crystal & symmetry & method & ΔE$_f$ [eV/atom] \\
\hline
Cd$_4$SnS$_2$Se$_3$ & R-3m & r²SCAN & -0.61 \\